Simulation summary

compound & space group & case & theory & remark & result \\
\hline
θ-Al2O3 & C2/m & Mg on Al's site next to N on O's site, charge +1, spin 1/2, on the O site with 3 Al at a mean 1.83 Å and the Al site with 6 O at a mean 1.93 Å, about C1 symmetry, nucleus: O with 3 Al at 1.78 to 2.02 Å and 1 Mg at 2.02 Å, 3.08 Å from the atom with the most spin & r2SCAN on HSE06 geometries & in a test radical the isotropic part was over 25% off the all-electron value & ¹⁷O Fermi contact term -3.50 MHz; anisotropic ¹⁷O hyperfine coupling constant b (A∥ = a + 2b) -2.31 MHz \\
baddeleyite-type HfO$_2$ & - & substitutional Si on the Hf site next to a Cu interstitial defect, charge 0, spin 1/2, about C1 symmetry, nucleus: O with 1 Si at 1.64 Å and 2 Hf at 2.10 to 2.17 Å, 3.36 Å from the atom with the most spin & PBEsol on HSE06 geometries & - & ¹⁷O Fermi contact term -30.6 MHz; anisotropic ¹⁷O hyperfine coupling constant b (A∥ = a + 2b) -6.17 MHz; ¹⁷O quadrupole coupling constant -2.53 MHz; net spin within the atom's Voronoi cell 0.039 electrons \\